Calculations on Bi at a substitutional site in hcp Al (substitution level 1/48) with PBE+D3(BJ) (remark: doubtful: it includes the strain energy of another functional's geometry) yield an energy of substitution of 1.6 eV. With DFT-PBEsol, we obtain for substitutional F on the O site (next to 3 Mg and 3 Zn) in Mg2ZnO3 (P-3m1, no. 164) (biaxial ε∥ = +3% in (0001) ({111} in cubic indices), 1/12 substitution) an energy of substitution of 1.1 eV. Calculations on substitutional N on the C site in Si5C (I-4m2, no. 119) (substitution level 1/5) with BLYP (remark: doubtful: it includes the strain energy of another functional's geometry) yield an energy of substitution of -0.1 eV. Calculations on substitutional S on the Se site (next to 2 Mo and 1 W) in WMoSe4 (Pmma, no. 51) (substitution level 1/16) with PBE+D3(BJ) yield an energy of substitution of -0.5 eV. With DFT-PBEsol, we obtain for substitutional Zn on the Cd site (next to 1 S and 3 Se) in Cd2SSe (P3m1, no. 156) (substitution level 1/16) an energy of substitution of -0.2 eV. With PET-OMat-S (machine-learned potential), we obtain for Si substituting for As in Na3AsS4 (I-43m) (1 in 4) an energy of substitution of -1.2 eV. With DFT (LDA), we obtain for substitutional vanadium on the Ti site (site 2 of 2) in HfZrTi2N4 (I-4m2, no. 119) (substitution level 1/8) (remark: doubtful: it includes the strain energy of another functional's geometry) an energy of substitution of 1.8 eV. Calculations on Cd substituting for Ga in wurtzite GaP (P63mc) (under -0.75% of biaxial strain in the (0001) plane, 1 in 18) with PET-OMAD-S+D3(BJ) (machine-learned potential) yield an energy of substitution of 1.4 eV. Calculations on substitutional Ga on the Co site (6-fold site) in Co9S8 (I4/mmm, no. 139) (substitution level 1/18) with DFT-PBEsol yield an energy of substitution of 2.0 eV. Calculations on substitutional Ge on the As site in CuPt-ordered Ga2AsSb (substitution level 1/7) with DFT-PBE (remark: doubtful: it includes the strain energy of another functional's geometry) yield an energy of substitution of 0.8 eV. With MACE-MPA-0 (machine-learned potential), we obtain for substitutional Al on the Ge site (site 1 of 2) in Ge5SiN8 (I-4, no. 82) (substitution level 1/10) an energy of substitution of -2.0 eV. Calculations on substitutional Mg on the Si site (next to 2 Ge and 2 Si) in GeSi5 (Imm2, no. 44) (substitution level 1/25) with r2SCAN+rVV10 (remark: doubtful: it includes the strain energy of another functional's geometry) yield an energy of substitution of 2.2 eV.